DFT results

r²SCAN+rVV10 run on a single Sb adatom at a close-packed step of Pt(100) (remark: the program warned about an electronic state) finished: nearest-neighbor Pt distance at the step foot = 2.65 Å, q_B at the foot of the step = 0.81 e, Hirshfeld local magnetic moment magnitude at the bottom of the step = 0.00 μB